Simulation summary

| formula | system | functional | remark | segregation energy from the film's middle (negative if favorable) [eV per Al] |
|---|---|---|---|---|
| T-phase (P42/nmc) ZrO₂ (101) film with 6 layers of metal ions and vacuum on both sides | indexed on a 3.6 × 3.6 × 5.2 Å cell, with 2 H2O taken up on each face, doped with 2 Al for Zr and 1 O vacancy per 45 Å² cell, dopants in the outermost cation layer | PBEsol on r²SCAN+rVV10 geometries | the same calculation in r2SCAN+rVV10 missed its lab check; includes a lasting rearrangement of the host; the doped film is only metastable with the dopants in the middle | -0.921 |